bare W(110) versus amorphous SiO2 with 4.1 OH per nm², initial uptake of MoCl5 after the inhibitor pentanenitrile (100 Pa; a full layer wherever it stays), precursor at 10 Pa by transition-state theory on r²SCAN+rVV10 (no better than guessing on published processes) (remark: this method missed its lab check on sticking probabilities; first steps on ideal surfaces, not a film's selectivity; one patch of a glass that a learned potential made; the limits are for a further step that takes 1 s or no time; the slab has a lower form; this approach missed its lab check on selectivity; uptake on SiO2 may be too low; uptake on W(110) is rough) → log10 uptake-rate ratio, W(110) over SiO2, at 400 °C (lower bound) 0.2, log10 uptake-rate ratio, W(110) over SiO2, at 550 °C (lower bound) -2.3, log10(uptake rate on W(110) / uptake rate on SiO2) at 400 °C, upper limit 1.8, log10(uptake rate on W(110) / uptake rate on SiO2) at 550 °C, upper limit 2.2